First-principles data

hybrid DFT (HSE06) predicts that CaLuCuS3 (Pnma, #62) has a theoretical smallest direct gap of 2.27 eV and a theoretical E_g (with SOC) of 2.26 eV.
hybrid DFT (HSE06) gives LiAu3Hf2O6 (C2/m, #12) a theoretical smallest direct gap of 2.92 eV and a theoretical E_g (with SOC) of 2.63 eV.
r2SCAN+U gives CuBe5O6 (P4_2/mmc, #131) a theoretical smallest direct gap of 1.89 eV.
hybrid DFT (HSE06) predicts that perovskite NdCuO3 (Pnma, #62) (remark: 4f levels left out) has a theoretical smallest direct gap of 2.44 eV.